Calculated properties

Q: What does DFT-PBEsol give for ScMoV4 in F-43m, no. 216?
A: The lowest optical phonon at the zone centre (negative if imaginary) is 126.8 cm⁻¹.

Q: What does MACE-MPA-0 (machine-learned potential) give for Ag2GeTe2O in Cmc2_1, no. 36?
A: The lowest optical phonon at the zone centre (negative if imaginary) is 28.75 cm⁻¹.

Q: What does GFN1-xTB (tight binding) give for zirconium trisulfide in P2_1/m, no. 11 (under uniaxial strain of +1% in the [100] direction) (remark: doubtful: it relaxed to a cell whose proportions differ from the given one's by over 8%)?
A: The lowest optical phonon at the zone centre (negative if imaginary) is 78.28 cm⁻¹.

Task: estimate the HSE06+D3(BJ) result for AgBrCl in P2_1/m, no. 11 (under uniaxial strain of -1% in the [010] direction).
Answer: lowest optical phonon at the zone centre (negative if imaginary) 28.52 cm⁻¹

Task: estimate the DFT-PBEsol result for Bi2VSbO8 in I-4, no. 82.
Answer: lowest optical phonon at the zone centre (negative if imaginary) 63.19 cm⁻¹, mean electronic relative permittivity 6.657, long-wavelength refractive index (mean over directions) 2.580 and birefringence (extraordinary less ordinary index) -0.099

Q: What does hybrid DFT (HSE06) give for TiRh5 in Cmmm, no. 65 (under uniaxial strain of +1% in the [001] direction)?
A: The lowest optical phonon at the zone centre (negative if imaginary) is 128.2 cm⁻¹.

Task: estimate the MACE-MPA-0 (machine-learned potential) result for Ba3Mg3AsN2H3 in R3.
Answer: lowest optical phonon at the zone centre (negative if imaginary) 46.16 cm⁻¹

Q: What does rVV10 give for NbReMo2Se8 in Pmm2, no. 25?
A: The lowest optical phonon at the zone centre (negative if imaginary) is 24.45 cm⁻¹.

Q: What does SevenNet-0+D3(BJ) (machine-learned potential) give for LiLu2NbO6 in R3, no. 146?
A: The lowest optical phonon at the zone centre (negative if imaginary) is 102.3 cm⁻¹.

Task: estimate the PET-OMat-S (machine-learned potential) result for kotulskite (palladium monotelluride) ((0001) in-plane biaxial strain of +0.5%).
Answer: lowest optical phonon at the zone centre (negative if imaginary) 64.46 cm⁻¹

Q: What does DFT (r2SCAN) give for ordered Hf0.5Zr1.5Ag in P4mm, no. 99?
A: The lowest optical phonon at the zone centre (negative if imaginary) is 68.55 cm⁻¹.

Task: estimate the DFT-PBEsol result for CdHgZn2Se4 in P3m1, no. 156 (+6.75% [11-20]/[1-100] shear strain).
Answer: lowest optical phonon at the zone centre (negative if imaginary) 21.19 cm⁻¹

Task: estimate the DFT-PBEsol result for B3N2As in I-4m2, no. 119.
Answer: lowest optical phonon at the zone centre (negative if imaginary) 254.7 cm⁻¹, mean lattice thermal conductivity at 300 K 114.7 W/(m K), lattice thermal conductivity across the c axis at 300 K 137.4 W/(m K) and mean lattice thermal conductivity at 300 K with a single isotope of each element 119.3 W/(m K)

Q: What does HISS give for NbRh3 in Pm-3m, no. 221 (-3% biaxial (111) strain at constant perpendicular cell length)?
A: The lowest optical phonon at the zone centre (negative if imaginary) is 168.3 cm⁻¹.

Q: What does HSE12 give for η-Ti3N2?
A: The lowest optical phonon at the zone centre (negative if imaginary) is 171.0 cm⁻¹.

Task: estimate the HSE06+D3(BJ) result for TiSn2Se6 in P-31m (on the lattice of TiSn2S6).
Answer: lowest optical phonon at the zone centre (negative if imaginary) -55.05 cm⁻¹

Task: estimate the DFT (r2SCAN) result for Ta4AlW5 in P4/mmm, no. 123 ((001) in-plane biaxial strain of +0.5%).
Answer: lowest optical phonon at the zone centre (negative if imaginary) 45.79 cm⁻¹

Task: estimate the DFT-PBEsol result for rock-salt calcium oxide (under uniaxial strain of -1.5% in the [110] direction).
Answer: lowest optical phonon at the zone centre (negative if imaginary) 264.6 cm⁻¹

Q: What does DFT (r2SCAN) give for NiSn in P6_3/mmc, no. 194?
A: The lowest optical phonon at the zone centre (negative if imaginary) is 135.2 cm⁻¹.

Task: estimate the DFT-PBEsol result for ordered InAs0.75Sb0.25 in P-4m2, no. 115.
Answer: lowest optical phonon at the zone centre (negative if imaginary) 36.95 cm⁻¹, mean lattice thermal conductivity at 300 K 10.92 W/(m K), lattice thermal conductivity across the c axis at 300 K 11.69 W/(m K), lattice thermal conductivity along the c axis at 300 K 9.382 W/(m K) and mean lattice thermal conductivity at 300 K with a single isotope of each element 10.95 W/(m K)

Q: What does DFT-PBEsol give for magnesium boron nitride in P6_3/m, no. 176?
A: The lowest optical phonon at the zone centre (negative if imaginary) is 233.3 cm⁻¹, the mean electronic relative permittivity is 5.307, the long-wavelength refractive index (mean over directions) is 2.304 and the birefringence (extraordinary less ordinary index) is -0.284.

Q: What does DFT-PBEsol give for barium zincate in P3_121, no. 152?
A: The lowest optical phonon at the zone centre (negative if imaginary) is 69.26 cm⁻¹.

Q: What does DFT (r2SCAN) give for ordered Sc0.25Al0.75N in P3m1, no. 156?
A: The lowest optical phonon at the zone centre (negative if imaginary) is 120.8 cm⁻¹, the mean lattice thermal conductivity at 300 K is 95.86 W/(m K), the lattice thermal conductivity across the c axis at 300 K is 122.3 W/(m K), the lattice thermal conductivity along the c axis at 300 K is 42.96 W/(m K) and the mean lattice thermal conductivity at 300 K with a single isotope of each element is 95.94 W/(m K).

Q: What does DFT (r2SCAN) give for ordered Mg0.5Hg0.5S in P3m1, no. 156?
A: The lowest optical phonon at the zone centre (negative if imaginary) is 21.48 cm⁻¹.